MoCu (space group P4/mmm) (using the AuCu cell parameters) was studied in PBEsol, where its calculated E_gap equals 0.00 eV.
AgCuAl (space group F-43m) (using the RuCuAl cell parameters) was studied in SCAN, where its calculated E_gap equals 0.00 eV.
Na2HgO2 (space group I4/mmm) was studied in PBE, where its calculated E_gap equals 1.84 eV.
KSnP (space group P63mc) was studied in GW (G0W0@PBE), where its calculated E_gap equals 1.65 eV.
Within HSE06@PBE, GaBP2 (space group R3m) is found to have a calculated E_gap of 1.11 eV.
B1 NaBr (at p = 1.5 GPa) was studied in GW (G0W0@PBE), where its calculated E_gap equals 6.77 eV. Experimentally, NaBr (NaCl structure, Fm-3m) at ambient pressure has a band gap of 7.5 eV (approximate value).
Within PBE, NiAgAl (space group I4mm) is found to have a calculated E_gap of 0.00 eV.
Within PBE0, zinc-blende AlP ((001) in-plane biaxial strain of +2%) is found to have a calculated E_gap of 2.83 eV. As measured, unstrained AlP (F-43m) has a band gap of 2.4 eV (300 K).